Computed values

crystal; functional; formation energy relative to the binaries [meV/atom]
Ga3InAs4 structure under an imposed strain of +1.2%; PBEsol; 17.3
0.5-micron-thick Ga4As3P with 1E15/cm³ doping; PBEsol; 6.2